Computed values

crystal & case & theory & remark & result \\
\hline
the reaction RuF5(g) + 7 [Al(CH3)2Cl]2(g) → RuAl2(s) + 5 Al(CH3)2F(g) + 7 Al(CH3)Cl2(g) + 11 CH3(g) & - & ωB97M-V with measured sublimation enthalpies and rev-vdW-DF2's formation energy of the solid & this method missed its lab check & ΔH(298 K) of reaction 14.89 eV \\
acid hydrolysis of the Ga–P bond in the GaP cluster model Ga(OH)$_2$(H$_2$O)-PH$_2$ by aqueous H$_3$O⁺ & 1 further explicit water, etchant at 1 mol/L, hydrolysis & r2SCAN-D4/SMD//B3LYP-D4 & this method missed its lab check; the change with temperature is unreliable; the metal has fewer neighbors than in many solids, so may react far more easily than its film; the metal may hold too few waters; with so few waters the separated reactants lie too high, so the etchant seems too reactive; ωB97M-V's barriers on metals are below measured ones & log10 k (Eyring, per bond, k in s⁻¹, 80 °C, 1 M etchant) 5.3; log10 k (Eyring, per bond, k in s⁻¹, 160 °C, 1 M etchant) 6.9 \\
V_O near the a-Al$_2$O$_3$/a-In$_3$GaZn$_2$O$_8$ interface & 2.1 Å into the amorphous Al2O3 from interface 2, total charge +2, reaction: H in the O vacancy + H on a nearby anion → the vacancy + H2 & HISS + transition-state theory with a kT/h prefactor & one path at one site in one model; not checked against measurements & log10 of the ZPE-corrected reverse rate constant in s⁻¹ at 125 °C 0.8; log10 of the ZPE-corrected reverse rate constant in s⁻¹ at 400 °C 6.0 \\
Ru(0001) with 6.0 Cl per nm² on its terrace & etch step *RuCl3 + *Cl → RuCl4(g) (the Ru is an adatom, and takes Cl from the terrace), 1.01 nm² cell & RPBE//r2SCAN+rVV10 & not checked against measurements & barrier height 0.00 eV; reverse barrier from the adsorbed products 0.36 eV \\
amorphous TiO$_2$ with 4.1 OH/nm² & reaction O-[C3H9Si]* + MoO2Cl2 → O-MoOCl2(O[C3H9Si])* at a full inhibitor layer of (dimethylamino)trimethylsilane (bound by SiMe3(NMe2) + H* → SiC3H9* + C2H7N; 3.4 per nm²), less one molecule per cell,, 1.46 nm² surface unit cell & HSE06-D3(BJ)//r2SCAN+rVV10 & not checked against measurements; one patch of a glass that a learned potential made & TS energy relative to separated reactants 0.71 eV; transition-state energy relative to the adsorbed state 1.67 eV; final-state energy with products adsorbed, relative to reactants at infinite separation -0.96 eV \\
c-BN & arsenic replacing boron ($\mathrm{As_{B}}$), 1 × 10²⁰ cm⁻³ defects in the +1 charge state, 1 unpaired electron each, excluding scattering by free carriers & HSE06 (partly with r2SCAN force constants) + T-matrix and Boltzmann transport & the same calculation in r2SCAN missed its lab check on dopants that give free carriers; leaves out scattering by the defect's spin or reorientation; from a small supercell, whose images affect the defect strongly & average phonon-defect scattering rate at 3 THz due to the mass difference only 0.71 ns⁻¹; average phonon-defect scattering rate at 4 THz due to the mass difference only 2.9 ns⁻¹; average phonon-defect scattering rate at 6 THz due to the mass difference only 36 ns⁻¹; average phonon-defect scattering rate at 8 THz due to the mass difference only 460 ns⁻¹; average phonon-defect scattering rate at 12 THz due to the mass difference only 110 ns⁻¹; average phonon-defect scattering rate at 16 THz due to the mass difference only 65 ns⁻¹ \\
gas-phase reaction Al(CH$_3$)$_2$Cl + N$_2$H$_4$ → Al(NH$_2$NH)(CH$_3$)Cl + CH$_4$ & - & r2SCAN-D4//ωB97X-D3(BJ) & the same calculation in ωB97M-V missed its lab check on activation energies & activation enthalpy at 298 K relative to the separated reactants on the singlet surface -6.4 kJ/mol \\
bare β-Ga2O3(010) & C atom (in C5HF6O2; bonded to 3 F and C; C-F 1.31 to 1.42 Å, C-C 1.57 Å) of reacted hexafluoroacetylacetone (enol) (split into C5HF6O2 (on Ga and O) and H (on O)), coverage 0.73 per nm² & HSE06 ΔSCF on r2SCAN+rVV10 geometries & not checked against measurements; the surface is metastable, as it has a lower form; other products may be lower; less sure, as electrons probably drifted into a level that the hole pulls down & shift in C 1s binding energy from that of C bonded to 3 F and C in hexafluoroacetylacetone vapor (1.34, 1.34, 1.34 and 1.52 Å from its non-hydrogen neighbors) -0.87 eV \\
a-Si$_3$N$_4$ surface bearing 4.3 NH$_2$ groups and 4.3 NH groups per nm² & inhibitor layer of dichlorodimethylsilane (bound by SiMe2Cl2 + H* → SiC2H6Cl* + HCl), 1.16 nm² surface unit cell & rev-vdW-DF2//r2SCAN+rVV10 & r2SCAN+rVV10 missed its lab check on layers' densities and losses; one patch of a glass that a learned potential made; the slab has a lower form & θ$_{sat}$, until sites run out or further molecules gain over 0.5 eV less than the first 2.6 molecules per nm² \\
the aqueous reaction CH3C(O)OOH + H16OSi10 (SMILES O[Si]12[SiH2][SiH]3[SiH2][SiH]([SiH2][SiH]([SiH2]3)[SiH2]1)[SiH2]2) → CH3COOH + H16O2Si10 (SMILES O[Si]12O[SiH2][SiH]3[SiH2][SiH]([SiH2][SiH]([SiH2]3)[SiH2]1)[SiH2]2) & undissociated molecules at 1 mol/L in pure water, no explicit solvent & PBE0-D3(BJ)/SMD//B3LYP-D4 & checked against only a few measurements & reaction Gibbs energy Δ$_r$G at 25 °C -473.6 kJ/mol \\
Y-doped layered hexagonal Al$_{0.75}$Sc$_{0.25}$N (8.33% of cation sites, layers held flat) & in-plane cell vectors of the wurtzite phase's (0001) plane scaled by +3% biaxial strain, one special quasi-random Al$_{32}$Sc$_{12}$Y$_4$N$_{48}$ cell & r2SCAN+rVV10 & - & effective CN of Al 4.1; mean interatomic distance from Al to its bonded neighbors 1.935 Å; effective CN of Y 4.7; mean interatomic distance from Y to its bonded neighbors 2.198 Å; effective CN of Sc 4.6; mean interatomic distance from Sc to its bonded neighbors 2.091 Å \\
aqueous-phase reaction between SiF$_2$(GeH$_3$)$_2$ and H$_2$O forming SiF$_2$(OH)(GeH$_3$) and GeH$_4$ & pure water as a continuum only, non-dissociated solutes at 1 mol/L & ωB97M-V/SMD//B3LYP-D4 & checked against only a few measurements & reaction Gibbs energy Δ$_r$G at 25 °C -113.8 kJ/mol; ΔE$_{elec}$ of reaction -98.0 kJ/mol \\